Simulation summary

| formula | case | functional | remark | initial-state O 1s binding-energy shift (relative to its element's mean in the defect-free film) [eV] | initial-state O 1s binding-energy shift (relative to the same atom without the defect) [eV] |
|---|---|---|---|---|---|
| low-density amorphous structure of InGaZnO$_{4}$ at 5.24 grams per cubic centimetre | O atom (bonded to 2 In, 1 Ga and 1 Zn; 2.59 Å from the defect) at an O vacancy holding two H (charge 0; as two H on metals; the missing O was bonded to 2 In and 2 Zn; nearest metals In at 1.9 Å, In at 2.2 Å, Zn at 2.3 Å, Zn at 2.3 Å and Ga at 3.4 Å) | r2SCAN | not checked against measurements; a learned potential made the glass; with the core hole its sign may differ | 0.07 | 0.20 |